Simulation summary

rev-vdW-DF2 predicts that the reaction Rh(C2H4)2(Cp)* → Rh(cyclo[CCHCHCHCH])(C2H4)2* + H* on Rh(111) (remark: this method missed its lab check) has an activation barrier from the adsorbed reactant of 0.59 eV and an energy of the transition state relative to the gas-phase reactant of -0.82 eV.
rev-vdW-DF2 gives CH2NH(ads) → CH2N(ads) + H(ads) on C54-TiSi2(131) (Si/Ti termination, a < b < c) (remark: this method missed its lab check) an activation barrier from the adsorbed reactant of 1.46 eV and an energy of the transition state relative to the gas-phase reactant of -0.80 eV.
RPBE//rev-vdW-DF2 gives SiCl3OH* dissociation to SiCl3* and OH* on the silicon-terminated hexagonal MoSi2(10-11) surface (remark: the reactant is unbound in this method, so this means little) an activation barrier from the adsorbed reactant of 0.93 eV.
optB88-vdW//rev-vdW-DF2 gives the reaction MoH(Cp)* → Mo(Cp)* + H* on Mo/N-terminated β-Mo2N(001) (remark: the same calculation in rev-vdW-DF2 missed its lab check) an activation barrier from the adsorbed reactant of 0.53 eV.
rev-vdW-DF2 gives the H-transfer step from adsorbed CH3C(C)CHCCH3 to the Ru(0001) surface, CH3C(C)CHCCH3* → CH3C(C)CHCCH2* + H* (remark: this method missed its lab check) an activation barrier from the adsorbed reactant of 0.35 eV.
rev-vdW-DF2 predicts that the surface reaction CH3NH2* → CH3NH* + H* on the Si-terminated MnP-type RhSi(011) surface (axes b < a < c) (remark: this method missed its lab check) has an activation barrier from the adsorbed reactant of 0.83 eV and an energy of the transition state relative to the gas-phase reactant of -0.62 eV.
RPBE//rev-vdW-DF2 gives the dissociation of adsorbed N2H4 into 2 adsorbed NH2 on Mo(110) at a Cp precoverage of 2.3 nm⁻² (supercell area of 1.75 nm²) an activation barrier from the adsorbed reactant of 0.23 eV and a reverse activation barrier from the separately adsorbed products of 2.97 eV.
r²SCAN+rVV10//rev-vdW-DF2 gives Ti(CH3CH(CH2)CH3)(CH3)Cl2(ad) → Ti(CH3C(CH2)CH3)(CH3)Cl2(ad) + H(ad) (Al3Ti(110) slab, Al termination) (remark: the same calculation in rev-vdW-DF2 missed its lab check; may include the slab's own magnetism; further bonds break past the saddle) an activation barrier from the adsorbed reactant of 0.83 eV.
r²SCAN+rVV10//rev-vdW-DF2 gives the reaction SiCl3I* → SiCl2I* + Cl* on Si-terminated IrSi(011) (axes b < a < c) (remark: the same calculation in rev-vdW-DF2 missed its lab check; further bonds break past the saddle) an activation barrier from the adsorbed reactant of 0.68 eV and an energy of the transition state relative to the gas-phase reactant of -0.01 eV.
r²SCAN+rVV10//rev-vdW-DF2 gives bond cleavage in SiI3CH3* to yield CH3* and SiI3* on the Si-terminated TiSi(210) slab (bulk cell with b < c < a) (remark: the same calculation in rev-vdW-DF2 missed its lab check; an adsorbate has partly split; only an estimate, as no saddle converged; further bonds break past the saddle) an activation barrier from the adsorbed reactant of 1.49 eV.
r²SCAN+rVV10//rev-vdW-DF2 gives the reaction Al(Me-amd)I* → AlI* + Me-amd* on Al-terminated θ-CuAl2(001) (Me-amd: N,N'-dimethylacetamidinate) (remark: the same calculation in rev-vdW-DF2 missed its lab check) an activation barrier from the adsorbed reactant of 0.51 eV.
r²SCAN+rVV10//rev-vdW-DF2 predicts that the reaction Ti(NH3)I2* → TiI2* + NH3* on N/Ti-terminated TiN(100) (remark: the same calculation in rev-vdW-DF2 missed its lab check; the top lies below the separated reactants or products) has an activation barrier from the adsorbed reactant of 0.06 eV.
optB88-vdW//rev-vdW-DF2 predicts that AlH(CH3)I(ads) → Al(CH3)I(ads) + H(ads) on Al-terminated γ-TiAl(110) (remark: the same calculation in rev-vdW-DF2 missed its lab check; the saddle has no imaginary mode on a rigid slab; the saddle is mainly another motion than the bond's breaking) has an activation barrier from the adsorbed reactant of 0.06 eV and an energy of the transition state relative to the gas-phase reactant of -1.82 eV.
optB88-vdW//rev-vdW-DF2 gives the decomposition of the IrF adsorbate to Ir and F adatoms on iridium (111) (remark: the same calculation in rev-vdW-DF2 missed its lab check; the top lies below the separated reactants or products) an activation barrier from the adsorbed reactant of 1.29 eV.
r²SCAN+rVV10//rev-vdW-DF2 predicts that the reaction B2* → 2 B* on Al/Sc-terminated Al3Sc(111) (remark: the same calculation in rev-vdW-DF2 missed its lab check; the surface itself rearranges; an adsorbed atom has sunk below the surface; the saddle has no imaginary mode on a rigid slab) has an activation barrier from the adsorbed reactant of 2.92 eV.
rev-vdW-DF2 predicts that surface decomposition of SiCl2* to SiCl* + Cl* on the Si termination of CoSi2(111) (remark: this method missed its lab check) has an activation barrier from the adsorbed reactant of 0.71 eV and an energy of the transition state relative to the gas-phase reactant of -1.54 eV.
optB88-vdW//rev-vdW-DF2 predicts that the reaction CH3C(CH)NH* → CH3C(CH)N* + H* on Al/Ni-terminated NiAl(110) (remark: the same calculation in rev-vdW-DF2 missed its lab check) has an activation barrier from the adsorbed reactant of 1.39 eV.
optB88-vdW//rev-vdW-DF2 gives the surface reaction CH3N(CH)CH2_ads → CH3N(CH)CH_ads + H_ads on RhAl(110), Al/Rh termination (remark: the same calculation in rev-vdW-DF2 missed its lab check) an activation barrier from the adsorbed reactant of 0.80 eV.
RPBE//rev-vdW-DF2 predicts that the ligand-loss step Al(CH3CH(CH2)CH3)3Cl(ad) → Al(CH3CH(CH2)CH3)2Cl(ad) + CH3CH(CH2)CH3(ad) on the Al-terminated Al3Ta(110) slab (remark: an earlier saddle may be higher; only an estimate, as no saddle converged; further bonds break past the saddle) has an activation barrier from the adsorbed reactant of 0.55 eV.
optB88-vdW//rev-vdW-DF2 gives the reaction Nb(N(CH3)2)* → Nb* + N(CH3)2* on Si-terminated NbSi2(10-12) (remark: the same calculation in rev-vdW-DF2 missed its lab check) an activation barrier from the adsorbed reactant of 1.05 eV.
optB88-vdW//rev-vdW-DF2 gives the reaction Pt(CH3)3(Cp)* → Pt(cyclo[CCHCHCHCH])(CH3)3* + H* on Si-terminated PtSi(011) (axes b < a < c) (remark: the same calculation in rev-vdW-DF2 missed its lab check) an activation barrier from the adsorbed reactant of 0.68 eV and an energy of the transition state relative to the gas-phase reactant of -0.23 eV.
optB88-vdW//rev-vdW-DF2 gives surface decomposition of CH2N* to HCN* + H* on the Si termination of NiSi2(111) (remark: the same calculation in rev-vdW-DF2 missed its lab check; the barrier may be too low, as DFT didn't follow the whole path) an activation barrier from the adsorbed reactant of 1.26 eV.
RPBE//rev-vdW-DF2 gives the surface reaction SiF2I_ads → SiF2_ads + I_ads on CoSi(100), Co/Si termination an activation barrier from the adsorbed reactant of 0.14 eV.
r²SCAN+rVV10//rev-vdW-DF2 predicts that the surface reaction CH3CH(CH3)NC(CH2)NC(CH3)CH3_ads → CH3CH(CH2)NC(CH2)NC(CH3)CH3_ads + H_ads on NiSi(111), Ni/Si termination (remark: the same calculation in rev-vdW-DF2 missed its lab check) has an activation barrier from the adsorbed reactant of 1.82 eV.